Li2Ba2SrCaSi2N6 (space group Cc)
functional: HSE
calculated least direct gap: 2.94 eV

Rb2LiSc5Ta2W6O32 (space group P2, no. 3)
functional: HSE
calculated least direct gap: 4.78 eV
calculated band gap with spin-orbit coupling: 4.75 eV
density: 6.52 g/cm³
energy above competing phases: 45 meV/atom

(C6H8ON5)(NO3) (space group P-1)
functional: HSE
calculated least direct gap: 4.28 eV

pyroxene-type BiGaO3
functional: HSE
calculated least direct gap: 3.17 eV